Computed values

With SevenNet-0 (machine-learned potential), we obtain for Ge$_{i}^{0}$ in ordered Sn$_{0.5}$Ge$_{0.5}$S$_2$ (P3m1, no. 156) (relative to the pure elements, supercell of 24 atoms) (remark: doubtful: it includes the strain energy of another functional's geometry) an energy of formation of 0.37 eV.
With PBE, we obtain for V$_{Fe}^{0}$ in Fe$_2$CoAl (P4/mmm, no. 123) (relative to the pure elements, supercell of 32 atoms) an energy of formation of 1.70 eV.
Calculations on V$_{Ga}^{0}$ in Ga$_2$Al$_2$SbPAs$_2$ (Fmm2, no. 42) (relative to the pure elements, supercell of 32 atoms) with LDA (remark: doubtful: it includes the strain energy of another functional's geometry) yield an energy of formation of 3.41 eV.
With PBEsol, we obtain for V$_{Ti}^{0}$ (next to 6 N) in Ti$_3$CN$_2$ (P$\bar{3}$m1, no. 164) (relative to the pure elements, supercell of 24 atoms) an energy of formation of 4.47 eV.
With PBEsol, we obtain for V$_{Sn}^{0}$ in SnP$_3$ (R$\bar{3}$m, no. 166) (32-atom cell, Sn-rich growth conditions) an energy of formation of 1.18 eV.
With MACE-MPA-0 (machine-learned potential), we obtain for Ga$_{Sb}^{0}$ (next to 3 Al and 1 Ga) in ordered Ga$_{0.5}$Al$_{0.5}$Sb (R3m, no. 160) (relative to the pure elements, supercell of 28 atoms) an energy of formation of 1.13 eV.
With PBEsol, we obtain for a neutral N interstitial in Ti (Fm-3m) (27-atom cell, from the pure elements) an energy of formation of -4.27 eV.
With vdW-DF-cx, we obtain for a neutral P-on-As antisite (next to 2 Al and 2 In) in In2AlPAs2 (Cm) (36-atom cell, from the pure elements) (remark: doubtful: it includes the strain energy of another functional's geometry) an energy of formation of 0.00 eV.
With PBEsol, we obtain for a neutral In-on-Ag antisite (site 2 of 2) in Ag2InGaSe4 (I-4) (32-atom cell, from the pure elements) an energy of formation of 0.93 eV.
With PBEsol, we obtain for a neutral Sb-on-As antisite (site 3 of 3) in In3AlAs3Sb (R3m) (32-atom cell, from the pure elements) (remark: doubtful) an energy of formation of 0.29 eV.
Calculations on a neutral As vacancy (site 2 of 5) in In7P2As5 (R3m) (42-atom cell, from the pure elements) with MACE-MPA-0 (machine-learned potential) yield an energy of formation of 1.98 eV.
Calculations on V$_{Zr}^{0}$ (next to 3 C and 3 N) in Zr$_3$CN$_2$ (P$\bar{3}$m1, no. 164) (relative to the pure elements, supercell of 24 atoms) with PBE (remark: doubtful: it includes the strain energy of another functional's geometry) yield an energy of formation of 5.07 eV.
Calculations on V$_{Mg}^{0}$ in MgCaO$_2$ (R$\bar{3}$m, no. 166) (relative to the pure elements, supercell of 28 atoms) with PBE (remark: doubtful: it includes the strain energy of another functional's geometry) yield an energy of formation of 7.82 eV.
With PBEsol, we obtain for V$_{Al}^{0}$ in hcp Al (P6$_3$/mmc, no. 194) (relative to the pure elements, supercell of 48 atoms) an energy of formation of 0.64 eV. In experiments on Al (fcc, Fm-3m), the vacancy formation energy is 0.66 eV (quenching).
Calculations on a neutral W vacancy (site 2 of 3) in TaW3S8 (Pmm2) (24-atom cell, from the pure elements) with PBE (remark: doubtful: it includes the strain energy of another functional's geometry) yield an energy of formation of 6.17 eV.
Calculations on V$_{Mg}^{0}$ (site 2 of 2) in Mg$_2$GeSiN$_4$ (I$\bar{4}$, no. 82) (relative to the pure elements, supercell of 40 atoms) with revTPSS (remark: doubtful: it includes the strain energy of another functional's geometry) yield an energy of formation of 6.51 eV.